Computed values

HfTeH2 (space group R-3m) | rVV10 | lowest zone-center optical phonon frequency (negative if imaginary) 35.87 cm⁻¹
monoclinic Ac4N2Se3 (space group C2/m, monoclinic), on the lattice of Ac4N2S3 | HSE06 | lowest zone-center optical phonon frequency (negative if imaginary) 56.31 cm⁻¹